DFT results

PBE gives Hf3NbO8 (space group Pmm2) a volume of 11 Å³/atom.

PBEsol predicts that PtPdSi2 (space group Pmc21) (-1% uniaxial strain along [001]) has a density of states within about 0.2 eV of the Fermi level of 0.240 states/eV per atom, an energy relative to the unstrained cell of 1.002 meV/atom and a uniaxial stress, positive in tension of -2.027 GPa.

GFN1-xTB (tight binding) gives Ge3C (space group P63mc) (remark: without LO-TO splitting) a top optical phonon of 530 cm-1.

PBE gives MnFe2PdNi8 (space group P4mm) a net moment of 1.2 μB/atom.

r2SCAN gives CuAu-ordered GaSb0.5As0.5 (+2.25% biaxial strain in the (100) plane) an energy relative to the unstrained cell of 10.54 meV/atom and a mean in-plane stress, positive in tension of 2.780 GPa.

PBE predicts that ordered LiBr0.75Cl0.25 (space group Pm-3m) has a volume of 20 Å³/atom.

PET-OMat-S (machine-learned potential) gives wurtzite ZnS (space group P63mc) (+2.4% shear strain between [11-20] and [1-100]) a lowest optical phonon at the zone centre (negative if imaginary) of 73.03 cm⁻¹.

PET-MAD-S 1.6 (machine-learned potential) gives RuW2NbO8 (space group Cmmm) (at 9 GPa) a volume of 11 Å³/atom.